[HSE06 hybrid DFT] SC16 GaAs [Pa-3], Mg substituting for Ga, 1 in 16: calculated gap between filled and empty levels = 0.000 eV
[GFN1-xTB (tight binding)] SnGe3Si6 [R3m]: calculated gap between filled and empty levels = 0.000 eV
[DSH] La3YSc2O9 [Cm], nitrogen atom occupying an oxygen lattice site (N_O) (site 3 of 9), substituted fraction x = 1/27: calculated gap between filled and empty levels = 3.942 eV, net spin moment of the cell = 1 μB, largest spin moment on one atom = 0.764 μB
[rVV10] rock-salt PbSe [Fm-3m], Pt substituting for Pb, 3.7% Pt: calculated gap between filled and empty levels = 0.124 eV
[DD-RSH-CAM] SnS2 [I41/amd], rhodium atom occupying a tin lattice site (Rh_Sn), substituted fraction x = 1/8: calculated gap between filled and empty levels = 0.000 eV, net spin moment of the cell = 0.996 μB, largest spin moment on one atom = 0.145 μB
[DFT (PBEsol)] Sn2Ge5Se2Te5 [Cm], neutral missing tellurium atom (v_Te) (site 1 of 5), 42 atoms per supercell: calculated gap between filled and empty levels = 0.161 eV, calculated widest gap near the Fermi level = 0.467 eV
[DFT-LDA] Ge5Si3 [Amm2], gallium atom occupying a germanium lattice site (Ga_Ge) (site 3 of 4), substituted fraction x = 1/20: calculated gap between filled and empty levels = 0.000 eV
[r2SCAN+D4] nevskite (BiSe) [P-3m1], Ag substituting for Bi (site 2 of 3), 1 in 18: calculated gap between filled and empty levels = 0.000 eV
[r2SCAN+SOC] Sn2SiGe3 [P1], neutral missing tin atom (v_Sn) (next to 3 Ge and 1 Sn), 24 atoms per supercell: calculated gap between filled and empty levels = 0.000 eV
[DFT-LDA] SrSnS3 [R-3], vanadium atom occupying a tin lattice site, substituted fraction x = 1/6: calculated gap between filled and empty levels = 0.000 eV
[DFT-LDA] In7GaP6Sb2 [Cm], aluminum atom occupying an indium lattice site (Al_In) (site 4 of 5), substituted fraction x = 1/14: calculated gap between filled and empty levels = 0.165 eV
[DFT (PBEsol)] Mg3Y2Si3N8 [Pm], neutral missing nitrogen atom (v_N) (site 4 of 6), 32 atoms per supercell: calculated gap between filled and empty levels = 0.000 eV